DFT results

Interstitial Pt in 4H-SiC [P63mc] (4H polytype, neutral) was studied in HSE06 (remark: from a small supercell, whose images affect the defect strongly), where its Pt–C distance (3rd nearest C atom) equals 2.17 angstrom, its Pt–C bond-stretching force constant k (3rd closest C atom) equals 9.2 eV/Å², its d(Pt–Si) for the 2nd closest Si atom equals 2.23 angstrom, its radial Pt–Si force constant kr (2nd closest neighbouring Si atom) equals 14.3 eV/Å², its Pt–Si distance (3rd nearest Si atom) equals 2.27 angstrom and its Pt–Si bond-stretching force constant k (3rd closest Si atom) equals 11.9 eV/Å².